the dissociation of cyclo[C(CO)CHCHCHCH]* into cyclo[CCHCHCHCH]* and CO* on Ir(100) was studied in harmonic transition-state theory on optB88-vdW//rev-vdW-DF2 (remark: the same calculation in rev-vdW-DF2 missed its lab check on barriers), where its lg(k_fwd/s⁻¹) at 200 °C equals 6.7, its lg(k_fwd/s⁻¹) at 300 °C equals 7.9, its lg(k_fwd/s⁻¹) at 400 °C equals 8.8, its lg(k_rev/s⁻¹) at 300 °C, site-normalised, unit coverages equals 2.0 and its reactive sticking coefficient at 300 °C (log10) equals 0.0.
Within harmonic transition-state theory on rev-vdW-DF2, the reaction Rh(acac)(cod)* + O* → Rh(cyclo[CH2CH2CHCHCH2CHCHCH])(acac)* + OH* on Rh(211) (acac: acetylacetonate, cod: 1,5-cyclooctadiene) (remark: this method missed its lab check on barriers; the barrier may be far too high, as the path may not begin at the reactant's lowest pose) is found to have a 200 °C forward rate constant per site at unit coverages, log10(k/s⁻¹) of -2.5, a 300 °C forward rate constant per site at unit coverages, log10(k/s⁻¹) of 0.3 and a 400 °C forward rate constant per site at unit coverages, log10(k/s⁻¹) of 2.2.
the surface reaction MoF6_ads → MoF5_ads + F_ads on Mo(321) with 10.8 × 10¹⁴ cm⁻² of preadsorbed NH (1.11 nm² cell) was studied in harmonic transition-state theory on rev-vdW-DF2 (remark: this method missed its lab check on clean surfaces' barriers; the layer rearranges into a higher form than its reference, and a lower one may exist; may be too fast, as any rise to the separated fragments isn't counted; further bonds break past the saddle), where its lg(k_fwd/s⁻¹) at 200 °C equals -0.3, its lg(k_fwd/s⁻¹) at 300 °C equals 1.6, its lg(k_fwd/s⁻¹) at 400 °C equals 3.0 and its log10 γ (reaction probability per gas-phase collision with the surface, no blocking by the layer, 300 °C) equals 0.0.
the reaction HCOOH* → HCO* + OH* on Ru(0001) precovered with 3.1 Me-amd per nm² (1.59 nm² cell, Me-amd: N,N'-dimethylacetamidinate) was studied in harmonic transition-state theory on r2SCAN+rVV10//rev-vdW-DF2 (remark: the same calculation in rev-vdW-DF2 missed its lab check on clean surfaces' barriers), where its lg(k_fwd/s⁻¹) at 200 °C equals 8.7, its lg(k_fwd/s⁻¹) at 300 °C equals 9.1 and its lg(k_fwd/s⁻¹) at 400 °C equals 9.5.